Simulation summary

[HSEsol] InGaAl3Sb5 (Imm2), (010) surface, 6.6 Å film: ionization potential = 5.1 eV
[rev-vdW-DF2] monoclinic Mo2S2SeTe (Cm), 2D sheet, 1-layer (remark: doubtful): ionization potential = 5.9 eV
[r2SCAN-L] (001)-oriented monoclinic BaH4O2Br2 surface (C2/c), t_film = 3.8 Å: ionization potential = 6.3 eV
[TASK] (100)-oriented orthorhombic YBO2Se surface (Cmc2_1), t_film = 5.6 Å: ionization potential = 5.3 eV
[DFT-PBEsol] (101)-oriented tetragonal Ra2TeH2 surface (I4/mmm), t_film = 4.2 Å: ionization potential = 3.1 eV
[DFT-HSE06] NiMnS4, 2D sheet (remark: doubtful): ionization potential = 6.0 eV
[DFT-HSE06] (010)-oriented monoclinic InBi2S4Cl surface (C2/m), t_film = 3.9 Å: ionization potential = 7.1 eV
[OFR2] MoSeTe (Pnnm), sheet, 3 layers: ionization potential = 4.9 eV
[LDA+U] trigonal NiSn2F6 (P-3), 2D sheet, 1-layer: ionization potential = 7.2 eV
[DFT (LDA)] (110)-oriented tetragonal NbTiO4 surface (I4_1md), t_film = 9.4 Å: ionization potential = 5.1 eV
[DFT-HSE06] W2SeTe3, 2D sheet (remark: doubtful): ionization potential = 5.3 eV
[r2SCAN+rVV10] LaNiBi (F-43m), (110) surface, 9.4 Å film: ionization potential = 3.4 eV
[BEEF-vdW] (10-11)-oriented trigonal Mg2BaP2O8 surface (P-3), t_film = 12.0 Å: ionization potential = 6.6 eV
[DFT-r2SCAN] PdCl2, neutral Pd-on-Cl antisite in a sheet, 36-atom cell (remark: doubtful): ionization potential = 6.3 eV
[DFT-HSE06] Li2ZrO3 (Cmmm), (010) surface, 4.7 Å film: ionization potential = 6.8 eV
[N12] (11-20)-oriented rhombohedral Zn3Hg2SeTe4 surface (R3m), t_film = 4.4 Å: ionization potential = 5.1 eV